| compound | space group | case | theory | theoretical band gap Eg [eV] |
|---|---|---|---|---|
| LaCdPS | R-3m | on the lattice of LaZnPS | B3PW91 | 2.19 |